DFT results

zirconium disilicide [Cmcm], Li solute, chemical potentials bounded by the elemental phases or spontaneous vacancy formation, competing compounds not considered; r2SCAN meta-GGA (remark: this method missed its lab check); equilibrium E_a for Si-vacancy-assisted diffusion from the ground-state site, Zr-rich 1.44 eV; equilibrium activation energy for diffusion by the Si vacancy mechanism, relative to its most stable site (Si-rich limit) 2.23 eV